Q: What does optB88-vdW give for As8Te3 in R-3m, rhombohedral (-3% biaxial strain in the (0001) plane)?
A: The mean density of states in a window of roughly ±0.4 eV centred on E_F is 0.229 states/eV per atom.

Q: What does PBEsol give for La2NiCuSi4 in Amm2, orthorhombic (-1.2% biaxial strain in the (001) plane)?
A: The atomic volume is 17.6 Å³ per atom.

Task: estimate the PET-OMat-S (machine-learned potential) result for Nb4Ru5Al in P4/mmm, tetragonal.
Answer: elastic stiffness constant C44 70.29 GPa, Poisson's ratio (Hill) 0.375, polycrystalline longitudinal sound velocity 5.571 km/s, isotropic aggregate V_S 2.495 km/s and Debye characteristic temperature from elastic data 335.3 K

Task: estimate the HSE06 result for Zr4Rh4SbAs3 in P-43m (-2.25% uniaxial strain along [001]).
Answer: computed minimum direct band gap 1.644 eV, direction-averaged hole mass m_h (harmonic mean) 0.331 m0, strain-induced change in total energy 4.968 meV atom⁻¹ and longitudinal stress in uniaxial tension (+) or compression (−) -3.695 GPa

Task: estimate the PBEsol result for BaSrCu3O5 in Pm, monoclinic.
Answer: atomic volume 13.9 Å³ per atom

Q: What does PBEsol give for Ta5W3 in R32 (+1% uniaxial strain along [0001])?
A: The mean density of states in a window of roughly ±0.2 eV centred on E_F is 1.087 states/eV per atom, the strain-induced change in total energy is 0.687 meV atom⁻¹ and the longitudinal stress in uniaxial tension (+) or compression (−) is 1.142 GPa.

Q: What does HSE06 give for α-zinc phosphide (at 5 GPa)?
A: The computed energy gap is 1.20 eV.
As measured, Zn3P2 (P42/nmc) at ambient pressure has a band gap of 1.5 eV.

Task: estimate the r²SCAN result for Zr2Ti2Zn in Cmmm, orthorhombic.
Answer: Debye characteristic temperature from elastic data 308.9 K

Task: estimate the r²SCAN+D3(BJ) result for Ti3S5Te in P31m, trigonal (on the lattice of Hf3S5Te).
Answer: elastic stiffness constant C13 -1.32 GPa, elastic stiffness constant C33 8.31 GPa, elastic stiffness constant C44 7.01 GPa and Poisson's ratio (Hill) 0.077

Task: estimate the vdW-DF-C09 result for Mn2Rh3As in P-3m1, trigonal.
Answer: computed energy gap 0.00 eV

Q: What does r²SCAN give for CdHg4Se3STe in C222_1, orthorhombic (-2% biaxial strain in the (010) plane)?
A: The computed energy gap is 0.00 eV.

Q: What does PBEsol give for Sc4InAl2N7 in R-3m, rhombohedral (at 4.5 GPa)?
A: The atomic volume is 10.4 Å³ per atom.